amorphous oxide with a metal composition of In:Ga:Zn = 1:2:1, O atom (bonded to 2 In and 2 Ga at 1.93 to 2.33 Å), defect-free, melt-quenched sample 3 by LAK on r2SCAN geometries (remark: such values missed their lab check; a learned potential made the glass; the sign means little, as η is near 1) → quadrupole coupling C_Q of ¹⁷O -1.92 MHz
rutile TiO2 (space group P42/mnm), Mg on Ti's site, charge -1, spin 1/2, about Cs symmetry by DD-PBE0 on HSE06 geometries (remark: this charge is never the stable one) → net spin on all the Mg atoms 0.00 electrons, net spin on all the O atoms 1.06 electrons, net spin on all the Ti atoms -0.06 electrons
reaction Rh(CH3C(O)CC(CH3)O)(acac)2* → Rh(acac)2* + CH3C(O)CC(CH3)O* on Al/Rh-terminated RhAl(110), acac: acetylacetonate by optB88-vdW//rev-vdW-DF2 (remark: the same calculation in rev-vdW-DF2 missed its lab check; the surface itself rearranges; close to its periodic image, so may depend on the cell's size; the barrier may be too low, as DFT didn't follow the whole path; the barrier may be far too high, as the path may not begin at the reactant's lowest pose; the saddle is mainly another motion than the bond's breaking) → activation barrier from the adsorbed reactant 1.12 eV
benzotriazole adsorbed on α-cristobalite SiO2(101) with 4.9 single silanols per nm², associative (non-dissociative) adsorption at 0.61 nm⁻² by r2SCAN+rVV10 (remark: this method missed its lab check) → adsorption energy (negative if bound) -1.13 eV
amorphous In-Ga-Zn oxide (In:Ga:Zn = 2:1:2), Ga atom (bonded to 4 O; 2.31 Å from the defect) at an O vacancy holding one H (charge +1; as H on metal; the missing O was bonded to 2 Ga and 1 Zn; nearest metals Ga at 1.8 Å, Zn at 2.1 Å, Ga at 2.3 Å, Zn at 2.9 Å and In at 3.2 Å) by HSE06 on r2SCAN geometries (remark: such values missed their lab check; a learned potential made the glass) → quadrupole coupling C_Q of ⁷¹Ga 27.6 MHz
EtCp/Ru(0001), lateral cell area: 1.59 nm² by rev-vdW-DF2 → work function (0.6 per nm²) 4.48 eV, mean Bader charge per adsorbate (0.6 per nm²) -0.28 e, work function (1.3 per nm²) 4.08 eV, mean Bader charge per adsorbate (1.3 per nm²) -0.38 e, work function (1.9 per nm²) 3.76 eV, mean Bader charge per adsorbate (1.9 per nm²) -0.44 e
elementary step cyclo[CH₂CH₂CH₂CH₂CH₂]* ⟶ cyclo[CH₂CH₂CH₂CH₂CH]* + H* on the Ni-terminated (100) facet of δ-Ni₂Si in the cell setting b < a < c by harmonic transition-state theory on rev-vdW-DF2 (remark: this method missed its lab check on barriers) → log10 of the forward rate constant in s⁻¹ (200 °C) 4.4, log10 of the forward rate constant in s⁻¹ (300 °C) 5.8, log10 of the forward rate constant in s⁻¹ (400 °C) 6.8, log10 of the backward rate constant in s⁻¹ (300 °C, per site at unit coverages) 7.9, log10 of the reaction probability per collision from the gas (300 °C) -4.4
bare C54-TiSi2(001), O atom (bonded to Si and Ti of the surface) of adsorbed atomic O, coverage 0.64 per nm² by PBEsol ΔSCF on r2SCAN+rVV10 geometries (remark: its lab check passed, but had no case like this; the thin slab distorts; the surface is metastable, as it has a lower form) → core-level O 1s binding energy (from the Fermi level, calibrated to one measured line) 530.07 eV
amorphous Si₃N₄ slab terminated by NH₂ (4.3 nm⁻²) and NH (4.3 nm⁻²), Cl atom (bonded to Si; accepting an H bond from N; one of 2 alike) of intact adsorbed SiCl4, adsorbate coverage of 0.86 per nm² by PBEsol ΔSCF on r2SCAN+rVV10 geometries (remark: its lab check passed, but had no case like this; one small patch, and a learned potential made the glass; the surface is metastable, as it has a lower form; a bond of the surface opens) → core-level Cl 2p3/2 binding energy (from the vacuum level of the adsorbate-free surface, calibrated to one measured line) 203.29 eV
unsupported 8-cation-layer ZrO₂ (-101) slab cleaved from the monoclinic P21/c phase, clean surface, 1×2 supercell by one-shot HSE06 on r2SCAN+rVV10 orbitals and geometries (remark: not checked against measurements) → surface energy (mean of both faces) 1.36 J/m², energy relative to the bulk monoclinic (P21/c) phase 376.2 meV per cation
near-interface oxygen vacancy in a-SiO₂/a-InGaZnO₄, 0.1 Å into the amorphous SiO2 from interface 2, total charge 0, reaction: the O vacancy + H2 → 2 H on its cations by RPBE + transition-state theory with a kT/h prefactor (remark: one path at one site in one model; not checked against measurements) → log10 of the zero-point-corrected forward rate per second (at 125 °C) -2.2, log10 of the zero-point-corrected forward rate per second (at 400 °C) 4.2, log10 of the zero-point-corrected reverse rate per second (at 125 °C) -11.6, log10 of the zero-point-corrected reverse rate per second (at 400 °C) -1.3
amorphous oxide with a metal composition of In:Ga:Zn = 5:1:3, O atom (bonded to 1 In, 1 Ga and 1 Zn; 3.51 Å from the defect) at an O vacancy (charge +2; the missing O was bonded to 4 In; nearest metals In at 2.1 Å, In at 2.4 Å, In at 2.5 Å, In at 2.6 Å and Zn at 3.7 Å) by LAK on r2SCAN geometries (remark: such values missed their lab check; a learned potential made the glass) → quadrupole coupling C_Q of ¹⁷O 4.99 MHz
gas-phase reaction Al(CH3CH(CH2)CH3)2(CH2CHCH2) → Al(CH3CH(CH2)CH3)(CH2CHCH2) + CH3CH(CH2)CH3 by optB88-vdW//PBE0-D3(BJ) (remark: not checked against measurements) → reaction enthalpy at 298 K 292.7 kJ/mol
clean Si(001)-2×1, reaction GeH3Cl(g) → GeH3* + Cl* (dissociative adsorption; the two halves go to facing atoms of two dimer rows) at whichever two nearby dimer atoms give the lowest path (bare Si and bare Si), 2.36 nm² cell by RPBE//r2SCAN+rVV10 (remark: r2SCAN+rVV10 missed its lab check on barriers; a state with two lone dangling bonds may have a lower, spin-polarized form; the saddle may be that of another motion) → activation barrier (from the adsorbed state) 0.04 eV, transition-state energy (relative to the separated reactants) 0.08 eV, reverse barrier 1.61 eV, overall barrier (largest rise from any state to a later one) 0.08 eV
O/Nb(110) penetration TS, O coverage 1.6 atoms/nm², between the most stable subsurface sites at depths of up to 2.15 Å and 2.15–4.3 Å by rev-vdW-DF2 → largest displacement of a host atom 0.44 Å, strain energy of the host lattice 0.97 eV
amorphous In-Ga-Zn oxide (In:Ga:Zn = 1:1:2), Zn atom (bonded to 4 O; 3.18 Å from the defect) at an O vacancy (charge +2; the missing O was bonded to 2 In and 2 Zn; nearest metals Zn at 1.7 Å, In at 2.6 Å, Ga at 3.0 Å, Zn at 3.1 Å and Zn at 3.2 Å) by HSE06 on r2SCAN geometries (remark: such values missed their lab check; a learned potential made the glass; includes a lasting rearrangement of the glass) → quadrupole coupling C_Q of ⁶⁷Zn -29.9 MHz
amorphous oxide with a metal composition of In:Ga:Zn = 4:1:1, O atom (bonded to 3 In and 1 Ga; 2.98 Å from the defect) at an O vacancy (charge +2; the missing O was bonded to 3 In and 1 Ga; nearest metals In at 2.2 Å, In at 2.4 Å, Ga at 2.6 Å, In at 2.8 Å and In at 3.8 Å) by r²SCAN (remark: such values missed their lab check; a learned potential made the glass) → quadrupole coupling C_Q of ¹⁷O 2.26 MHz, field-gradient asymmetry η 0.25
reaction CH2C* → CH2* + C* on Ni/Si-terminated NiSi(010) (axes b < a < c) by harmonic transition-state theory on RPBE//rev-vdW-DF2 → log10 of the forward rate constant in s⁻¹ (200 °C) -6.5, log10 of the forward rate constant in s⁻¹ (300 °C) -3.0, log10 of the forward rate constant in s⁻¹ (400 °C) -0.6, log10 of the backward rate constant in s⁻¹ (300 °C, per site at unit coverages) -0.5
P substituting for one Ir atom in the first layer of the Ir(111) surface by BEEF-vdW on rescaled rev-vdW-DF2 geometries (remark: the same calculation in rev-vdW-DF2 missed its lab check on pure metals) → substitution energy (P taken from gaseous PH3 minus 3/2 H2, Ir returned to solid Ir) -0.37 eV, segregation energy (from the like site 4.4 Å deep, negative if this site is favored) -1.49 eV
InGaZnO₄ (amorphous, quench rate = 3 K/ps), O atom (bonded to 3 In and 1 Zn at 2.03 to 2.31 Å), defect-free, melt-quenched sample 7 by r2SCAN with semicore states (remark: such values missed their lab check; a learned potential made the glass) → quadrupole coupling C_Q of ¹⁷O -2.79 MHz
(Be, Sn)-codoped w-AlN with Be on 25% and Sn on 25% of cation sites, unstressed, disorder represented by a single Al₂₄Be₁₂Sn₁₂N₄₈ quasirandom cell by GGA-PBEsol (remark: not checked against measurements) → lattice constant a 3.146 Å, lattice constant c 5.040 Å
m-hafnium(IV) oxide, complex of an Al dopant on a Hf site and a F dopant on an O site, charge +1, spin 1/2, on the O site with 3 Hf at a mean 2.08 Å, about C1 symmetry, nucleus: O with 3 Hf at 2.12 to 2.21 Å and 1 O at 2.40 Å, with the most spin by HSE (remark: a lower, rearranged state exists) → principal ¹⁷O hyperfine value (smallest in size) 56.8 MHz, principal ¹⁷O hyperfine value (middle in size) 57.6 MHz, principal ¹⁷O hyperfine value (largest in size) -278 MHz, core-polarization part of the isotropic ¹⁷O hyperfine coupling 95.6 MHz
amorphous layers of HfO₂ and SiO₂ between TiN(001) contacts with 1.7 × 10¹⁴ cm⁻² of additional oxygen, O atom (bonded to 1 Si at 1.62 Å and 1 Ti at 1.84 Å with an angle of 133°; 2.0 Å into the amorphous SiO2 from the electrode's outer plane) in a stack by r2SCAN ΔSCF (remark: atoms' shifts narrowly missed their lab check; one small model of the interface; the shift's zero is unsure by a few tenths of an eV; includes this model's interface dipole) → core-level O 1s binding-energy shift (relative to the mean line 3 to 5.5 Å from the metal in the amorphous HfO2) -1.06 eV
TiN (100), bare, reaction Ru(EtCp)(dmpd) → Ru(EtCp)* + dmpd* (Ru(EtCp)(dmpd) = (2,4-dimethylpentadienyl)(ethylcyclopentadienyl)ruthenium) at a full inhibitor layer of aniline (bound by aniline → C6H6N* + ½ H2; 4.5 per nm²), less one molecule per cell,, 1.78 nm² surface unit cell, gas-phase pressure of 10 Pa by transition-state theory on optB88-vdW//r2SCAN+rVV10 (remark: not checked against measurements; a structure isn't fully relaxed; from a constrained structure, not a true saddle; the inhibitors move aside, over an unknown barrier; with estimated vibrations) → log10 of the reaction probability per collision (250 °C) -37.5